Computed values

Calculations on Fe2PtAl3 [P4/mmm] (+2% uniaxial strain along [100]) with PBEsol yield a density of states within about 0.2 eV of the Fermi level of 0.704 states/eV per atom, a spin polarisation near the Fermi level of -43.56 %, a largest spin moment on one atom of 0.296 μB, an energy relative to the unstrained cell of 1.440 meV/atom and a uniaxial stress, positive in tension of 2.009 GPa.
With MS2, we obtain for Nb4Mo [I4/m] a density of states within about 0.2 eV of the Fermi level of 1.157 states/eV per atom.
With HSE06+D3(BJ), we obtain for V2Se [No. 129] (uniaxial strain ε = +1.6% along [001]) a density of states within about 0.2 eV of the Fermi level of 0.467 states/eV per atom.
Calculations on IrSnSe4 [No. 10] with SCAN yield a density of states within about 0.2 eV of the Fermi level of 0.382 states/eV per atom.
Calculations on Nb3Ru [Cmcm] (+3% biaxial strain in the (001) plane) with WC yield a density of states within about 0.2 eV of the Fermi level of 0.628 states/eV per atom.
With HISS, we obtain for Co4NiCu5 [P3m1] a density of states within about 0.2 eV of the Fermi level of 0.261 states/eV per atom, a spin polarisation near the Fermi level of -14.87 % and a largest spin moment on one atom of 2.121 μB.
Calculations on V5In [No. 65] with r2SCAN yield a density of states within about 0.2 eV of the Fermi level of 0.748 states/eV per atom, a shear modulus (Hill average) of 76.80 GPa, a Young's modulus (Hill average) of 200.1 GPa, a Poisson's ratio (Hill average) of 0.303, a longitudinal speed of sound in a polycrystal of 6.200 km/s and a transverse speed of sound in a polycrystal of 3.298 km/s.
With HSE06, we obtain for YCoGe [P63/mmc] (remark: doubtful: a missing or small moment may come from starting with too little spin, or none) a density of states within about 0.2 eV of the Fermi level of 0.646 states/eV per atom.
With optPBE-vdW, we obtain for Nb5Se2 [No. 139] a density of states within about 0.2 eV of the Fermi level of 0.809 states/eV per atom.
Calculations on AgSc2CSn [No. 123] with vdW-DF yield a density of states within about 0.2 eV of the Fermi level of 0.406 states/eV per atom.
With OFR2, we obtain for LaFeCN [No. 129] (10 GPa) a density of states within about 0.2 eV of the Fermi level of 0.379 states/eV per atom.
With HSE06, we obtain for SnSe [No. 221] a density of states within about 0.2 eV of the Fermi level of 0.368 states/eV per atom.
With r2SCAN, we obtain for Mn3FeCo2 [No. 123] a density of states within about 0.2 eV of the Fermi level of 1.064 states/eV per atom, a spin polarisation near the Fermi level of 24.32 % and a largest spin moment on one atom of 3.127 μB.
With PBEsol+SOC, we obtain for Hf2Zn3Al3 [No. 47] a density of states within about 0.2 eV of the Fermi level of 0.278 states/eV per atom.
With r2SCAN, we obtain for Ta2Se5 [No. 65] a density of states within about 0.2 eV of the Fermi level of 0.569 states/eV per atom.
With vdW-DF-C09, we obtain for Cu4NiAl5 [P4/mmm] a density of states within about 0.2 eV of the Fermi level of 0.237 states/eV per atom.
With PBEsol, we obtain for Nb3W4Mo [No. 123] (uniaxially strained by -3% along [110], zero transverse strain) a density of states within about 0.2 eV of the Fermi level of 0.471 states/eV per atom, an energy relative to the unstrained cell of 20.38 meV/atom and a uniaxial stress, positive in tension of -13.21 GPa.
Calculations on Fe2Pd3Ni3 [No. 47] ((001)-plane biaxial strain: -3%) with r²SCAN+rVV10 yield a density of states within about 0.2 eV of the Fermi level of 0.611 states/eV per atom, a spin polarisation near the Fermi level of -58.06 %, a largest spin moment on one atom of 3.392 μB, an orbital moment of the most magnetic element of 0.047 μB, an energy relative to the unstrained cell of 20.96 meV/atom and a mean in-plane stress, positive in tension of -9.480 GPa.
With PBEsol, we obtain for Pd6NiAg [No. 123] (uniaxial strain ε = +0.5% along [001]) a density of states within about 0.2 eV of the Fermi level of 1.531 states/eV per atom, a spin polarisation near the Fermi level of -40.17 %, a largest spin moment on one atom of 0.761 μB, an orbital moment of the most magnetic element of 0.096 μB, an energy relative to the unstrained cell of 0.111 meV/atom and a uniaxial stress, positive in tension of 0.537 GPa.
Calculations on YbRuIn2 [No. 63] with HSE06 yield a density of states within about 0.2 eV of the Fermi level of 0.291 states/eV per atom.
With PBEsol, we obtain for Na2Cd2GeSn [No. 187] (cell parameters taken from Na2Zn2GeSn) a density of states within about 0.2 eV of the Fermi level of 0.301 states/eV per atom.
With HSE06, we obtain for TaMo2 [No. 227] a density of states within about 0.2 eV of the Fermi level of 0.680 states/eV per atom.
With r2SCAN, we obtain for Ir7In [Fm-3m] (remark: doubtful) a density of states within about 0.2 eV of the Fermi level of 0.710 states/eV per atom.
Calculations on EuSrTi2O6 [I-42m] (at 4 GPa) with PBEsol yield a density of states within about 0.2 eV of the Fermi level of 1.038 states/eV per atom, a spin polarisation near the Fermi level of 86.67 % and a largest spin moment on one atom of 6.425 μB.